Task: estimate the B2GP-PLYP-D3(BJ)//ωB97X-D3(BJ) result for gaseous BCl3(AsH3) (name: (arsine)trichloroboron) (remark: not checked against measurements; DFT may falsely share the charge between the ion's pieces).
Answer: adiabatic IP (cation fragments into a weakly bound complex) 9.12 eV

Task: estimate the ωB97M-V//ωB97X-D3(BJ) result for gaseous FeCp(CO)2 (name: dicarbonyl(cyclopentadienyl)iron).
Answer: ionization energy (adiabatic) 6.82 eV

Q: What does ωB97M-V//ωB97X-D3(BJ) give for gaseous PH(NCO) (name: hydrido(isocyanato)phosphorus) (remark: not checked against measurements)?
A: The ionization energy (adiabatic) is 8.43 eV.

Task: estimate the CCSD(T)//ωB97X-D3(BJ) result for gaseous TiBr3 (name: titanium tribromide) (remark: not checked against measurements; a large triples correction).
Answer: ionization energy (adiabatic) 8.50 eV

Task: estimate the ωB97M-V//ωB97X-D3(BJ) result for gaseous Ta(NEt)Br2 (name: dibromo(ethylimido)tantalum) (remark: not checked against measurements).
Answer: ionization energy (adiabatic) 7.70 eV

Task: estimate the ωB97M-V//ωB97X-D3(BJ) result for gaseous Nb(SiH3)F3 (name: trifluoro(silyl)niobium) (remark: not checked against measurements; a ground state's spin is unsure).
Answer: ionization energy (adiabatic) 7.88 eV

Q: What does CCSD(T)//ωB97X-D3(BJ) give for gaseous OF (name: oxygen monofluoride)?
A: The ionization energy (adiabatic) is 12.69 eV and the adiabatic electron affinity (EA_a) is 2.24 eV.

Task: estimate the ωB97M-V//ωB97X-D3(BJ) result for gaseous Te(SH) (name: (sulfanyl)tellurium) (remark: not checked against measurements; a ground state's spin is unsure).
Answer: ionization energy (adiabatic) 8.54 eV

Task: estimate the B2GP-PLYP-D3(BJ)//ωB97X-D3(BJ) result for gaseous GeI4 (name: germanium tetraiodide) (remark: not checked against measurements).
Answer: adiabatic ionization potential with rearrangement of the cation 9.03 eV and adiabatic electron affinity (EA_a) 2.60 eV

Q: What does ωB97M-V//ωB97X-D3(BJ) give for gaseous Sc(vinyl)Cl (name: chloro(vinyl)scandium) (remark: not checked against measurements)?
A: The ionization energy (adiabatic) is 6.35 eV.

Q: What does ωB97M-V//ωB97X-D3(BJ) give for gaseous InBr2(NHMe2) (name: dibromo(dimethylamine)indium) (remark: not checked against measurements)?
A: The ionization energy (adiabatic) is 6.60 eV.

Q: What does ωB97M-V//ωB97X-D3(BJ) give for gaseous RhF2(OH) (name: difluoro(hydroxo)rhodium) (remark: not checked against measurements; a ground state's spin is unsure)?
A: The ionization energy (adiabatic) is 10.67 eV.

Q: What does r2SCAN-D4//ωB97X-D3(BJ) give for gaseous Zn(NEt2) (name: (diethylamido)zinc) (remark: not checked against measurements; the ion is at best metastable)?
A: The ionization energy (adiabatic) is 6.97 eV.

Q: What does ωB97M-V//ωB97X-D3(BJ) give for gaseous SiMe(NHtBu) (name: (tert-butylamido)(methyl)silicon) (remark: not checked against measurements)?
A: The ionization energy (adiabatic) is 7.52 eV.

Q: What does PBE0-D3(BJ)//ωB97X-D3(BJ) give for gaseous C2F3 (name: trifluorovinyl radical) (remark: a ground state's spin is unsure)?
A: The ionization energy (adiabatic) is 9.83 eV.

Q: What does B2GP-PLYP-D3(BJ)//ωB97X-D3(BJ) give for gaseous LaCl2I (name: dichloroiodolanthanum) (remark: not checked against measurements)?
A: The ionization energy (adiabatic) is 9.08 eV and the adiabatic electron affinity (EA_a) is 1.64 eV.

Q: What does r2SCAN-D4//ωB97X-D3(BJ) give for gaseous AlF2 (name: aluminium difluoride)?
A: The ionization energy (adiabatic) is 8.80 eV.

Task: estimate the ωB97M-V//ωB97X-D3(BJ) result for gaseous CoCl(SMe2) (name: chloro(dimethyl sulfide)cobalt) (remark: not checked against measurements).
Answer: ionization energy (adiabatic) 7.32 eV

Task: estimate the ωB97M-V//ωB97X-D3(BJ) result for gaseous SnCl(NMe2) (name: chloro(dimethylamido)tin) (remark: not checked against measurements; a structure keeps a stray imaginary mode).
Answer: ionization energy (adiabatic) 7.85 eV

Q: What does B2GP-PLYP-D3(BJ)//ωB97X-D3(BJ) give for gaseous MnO2F (name: fluorodioxomanganese) (remark: not checked against measurements; a ground state's spin is unsure; spin-contaminated)?
A: The adiabatic ionization potential with rearrangement of the cation is 10.14 eV, the vertical electron affinity is 2.79 eV and the VDE (anion) is 3.90 eV.

Task: estimate the ωB97M-V//ωB97X-D3(BJ) result for gaseous MoF4(OH) (name: tetrafluoro(hydroxo)molybdenum) (remark: not checked against measurements; a structure keeps a stray imaginary mode).
Answer: ionization energy (adiabatic) 9.66 eV

Q: What does B2GP-PLYP-D3(BJ)//ωB97X-D3(BJ) give for gaseous AlCl2(NHMe) (name: dichloro(methylamido)aluminium) (remark: not checked against measurements)?
A: The ionization energy (adiabatic) is 8.99 eV, the adiabatic electron affinity (EA_a) is 0.59 eV and the VDE (anion) is 1.73 eV.

Q: What does ωB97M-V//ωB97X-D3(BJ) give for gaseous Ti(MeCp)Cl2 (name: dichloro(methylcyclopentadienyl)titanium) (remark: not checked against measurements)?
A: The ionization energy (adiabatic) is 7.75 eV.

Q: What does ωB97M-V//ωB97X-D3(BJ) give for gaseous InPhCl (name: chloro(phenyl)indium) (remark: not checked against measurements)?
A: The ionization energy (adiabatic) is 6.78 eV.